Computed values

[r2SCAN+rVV10] freestanding ZrO2 membrane with (110) faces and 6 cation layers, derived from the monoclinic P21/c polymorph, adsorbate-free (remark: not checked against measurements): mean cation q_Bader (cation layer 1 from the surface, two-face average) = 2.59 e, mean cation q_Bader (cation layer 2 from the surface, two-face average) = 2.65 e, mean cation q_Bader (cation layer 3 from the surface, two-face average) = 2.66 e